- α-cristobalite SiO2(101) surface with 4.9 single silanol groups per nm², C atom (in C2H6NSi; bonded to 3 H and N) of the adsorbed product of the step O-SiH(NMe2)2* → O-SiH(NMeCH2)* + HNMe2 (earlier: SiH(NMe2)3 binds at O-H and loses NMe2 as HNMe2), adsorbed at a surface density of 0.61 × 10¹⁴ per cm²: r2SCAN on r2SCAN+rVV10 geometries (remark: the product may have lower forms) Bader charge of C (ground state) 0.41 e, Bader charge of C (with the core hole, counting its charge) -0.73 e, adsorbate's gain of Bader electrons with the core hole (which overstates the charge transfer) 0.09